Simulation summary

rev-vdW-DF2 run on Cd2PAt (space group I-42d, No. 122) (remark: doubtful: it includes the strain energy of another functional's geometry) finished: enthalpy of formation = -0.27 eV per atom
PBEsol+D3(BJ) run on Mg2Zn2STe2Se (space group Pm) finished: enthalpy of formation = -0.68 eV per atom
r²SCAN+D3(BJ) run on Hf2ZrTiSe8 (space group P3m1, No. 156) (remark: without LO-TO splitting) finished: highest optical phonon frequency at Γ = 278 cm⁻¹
DD-r²SCANH+SOC run on Mg2Al3InO8 (space group Cm), on the lattice of Mg2Al3GaO8 finished: calculated minimum direct band gap = 7.393 eV
DFT-HSE06 run on VRuCu2 (space group P4/mmm) finished: lowest Γ-point phonon frequency excluding acoustic modes (imaginary reported as negative) = 162.3 cm⁻¹
HSE03 run on ZrAu2Al (space group Immm, No. 71) finished: calculated band gap = 0.00 eV
DFT-r2SCAN run on BaSnO3 (space group C2/m, No. 12) finished: static dielectric constant κ = 13.1 [observed: BaSnO3 (perovskite, Pm-3m): static permittivity 18 (298 K)]
DFT-HSE06 run on Zn3CdSTe3 (space group Cm) finished: me* = 0.13 m_e